Crystal; Space group; Theory; Result
ZrIr₂Zn; Fm3̄m; DFT (r2SCAN); "density ρ 14.36 g/cm3; nearest-neighbor distance averaged over all atoms 2.729 Å; a-axis lattice constant 6.302 Å; Ir-site bond length averaged over the 8 nearest neighbours 2.729 Å"
Mg₃VRh₄; R3̄m; DFT (r2SCAN); density of states N(E) averaged over approximately E_F ± 0.2 eV 0.442 states/eV per atom